At the a photovoltaic cell's simulation (drift-diffusion, with HSE06's gap and AMSET on r²SCAN's bands) level, tetragonal LiGa2AsSe2 (I-4m2, No. 119) (light: 520, lifetime: 1, gap: HSE06, bands: semilocal) shows a cell efficiency under the laser at 520 nm of 43.7 %, an open-circuit voltage under the laser at 520 nm of 1.30 V, a short-circuit current per watt under the laser at 520 nm of 395 mA/W and a fill factor under the laser at 520 nm of 85 %. At the a photovoltaic cell's simulation (drift-diffusion from r²SCAN and HSE06, with an input set by hand) level, tetragonal LiCu3Al4Te8 (P-4, No. 81) (light: 520, lifetime: 1, gap: HSE06, bands: semilocal, shift: -0.05) (remark: with an input set by hand) shows a cell efficiency under the laser at 520 nm of 59.7 %, an open-circuit voltage under the laser at 520 nm of 1.70 V, a short-circuit current per watt under the laser at 520 nm of 406 mA/W and a fill factor under the laser at 520 nm of 86 %.